Within DFT-r2SCAN, a Ga atom (neighbours O at 1.83, 1.86, 1.86 and 1.88 Å; nearest metal Zn at 3.08 Å; 4.58 Å from the defect) at an O vacancy (charge +1; the missing O was bonded to 1 In and 3 Zn; nearest metals Zn at 1.9 Å, Zn at 2.1 Å, In at 2.1 Å, Zn at 2.5 Å and Ga at 3.3 Å) in non-crystalline InGaZnO4 (remark: not checked against measurements; a learned potential made the glass; it may ionize in a larger cell; this method's Ga and In couplings were 30 to 70% too small in two measured radicals; the isotropic part lacks core polarization; this form is never the stable one in HSE06) is found to have an isotropic ⁶⁹Ga hyperfine coupling of 148 MHz, a principal ⁶⁹Ga hyperfine value (smallest in size) of 144 MHz, a principal ⁶⁹Ga hyperfine value (middle in size) of 145 MHz and a principal ⁶⁹Ga hyperfine value (largest in size) of 155 MHz.